Calculated properties

Hf3CS3 (space group I4132) | DFT-r2SCAN | crystallographic density Dx 8.81 g/cm³ | energy relative to competing phases 2 meV/atom | cohesive energy per atom 6.70 eV per atom | total DOS at the Fermi energy 0.27 per eV per atom